Simulation summary

Calculations on Ge at the As position (site 2 of 2) in ordered NbAs0.25P0.75 (space group Pm, #6) (1 out of 4) with r2SCAN meta-GGA yield a ΔE_sub of 1.18 eV.
With DFT (PBEsol), we obtain for Ag at the Au position in CsRb2Au3As2 (cesium rubidium gold arsenide) (space group R-3m, #166) (1 out of 12) a ΔE_sub of 0.28 eV.
With r2SCAN-L, we obtain for Sn at the Sb position (site 2 of 7) in ordered AlAs0.125Sb0.875 (space group P3m1, #156) (1 out of 21) (remark: doubtful: it includes the strain energy of another functional's geometry) a ΔE_sub of 1.28 eV.
Calculations on La at the Ba position in Ba-Pt-Bi compound BaPtBi3 (space group P1, #1) (1 out of 6) with r2SCAN+SOC (remark: doubtful: it includes the strain energy of another functional's geometry) yield a ΔE_sub of 0.21 eV.
Calculations on Sn at the Mg position (13-fold site) in Mg-Pt-Ga compound Mg6PtGa2 (space group P31m, #157) (1 out of 36) with optPBE-vdW (remark: doubtful: it includes the strain energy of another functional's geometry) yield a ΔE_sub of 0.23 eV.
With DFT-LDA, we obtain for Ni substituting for Ag in LaAgCdP2 (space group P3m1) (1 in 9) (remark: doubtful: it includes the strain energy of another functional's geometry) a ΔE_sub of 0.22 eV.
Calculations on Ca at the Sr position in Sr2H3NO6 (space group P-62m, #189) (1 out of 4) with DFT (PBEsol) yield a ΔE_sub of 0.10 eV.
With HSE06 hybrid DFT, we obtain for Si substituting for C in HfTaCN (space group P3m1) (1 in 9) a ΔE_sub of 4.59 eV.
Calculations on As at the Ge position in Sc4Ru7Ge6 (scandium ruthenium germanide) (space group Im-3m, #229) (1 out of 12) with vdW-DF3-opt1 (remark: doubtful: it includes the strain energy of another functional's geometry) yield a ΔE_sub of -0.45 eV.
With HSE06 hybrid DFT, we obtain for Zr at the U position in UWB4 (uranium tungsten boride) (space group Cmmm, #65) (1 out of 4) (remark: doubtful: it includes the strain energy of another functional's geometry) a ΔE_sub of 0.31 eV.
Calculations on Mg at the In position in La-Cu-In compound LaCuIn (space group P31m, #157) (1 out of 9) with DFT (PBEsol) yield a ΔE_sub of 0.69 eV.
With AM05, we obtain for Rb at the K position in ordered K0.5Na0.5SrCl3 (space group R3, #146) (1 out of 4) a ΔE_sub of -0.02 eV.
With r2SCAN meta-GGA, we obtain for Te at the P position in Ca5SbP2 (space group Fmmm, #69) (1 out of 8) a ΔE_sub of 0.00 eV.
With optB86b-vdW, we obtain for Ga at the In position in Ni-In-Sn compound Ni3InSn2 (space group P6/mmm, #191) (1 out of 6) (remark: doubtful: it includes the strain energy of another functional's geometry) a ΔE_sub of -0.06 eV.
Calculations on In at the Sn position in Ag2CuSnS4 (silver copper tin sulfide) (space group I-4, #82) (1 out of 4) with r2SCAN meta-GGA yield a ΔE_sub of 0.03 eV.
Calculations on Zr substituting for Sc (next to 2 Cu and 10 Ga) in Sc3Cu2Ga9 (space group C2/m) (1 in 6) with PET-OMat-S (machine-learned potential) yield a ΔE_sub of 0.26 eV.